First-principles data

We ran r2SCAN+rVV10 on the neutral Co<sub>i</sub> defect in BiCo<sub>2</sub>O<sub>6</sub> (P-31m) (27-atom host supercell) and found that its density of states within about 0.4 eV of the Fermi level is 0.478 states/eV per atom, its net spin moment of the cell is 0.000 μB and its largest spin moment on one atom is 0.000 μB.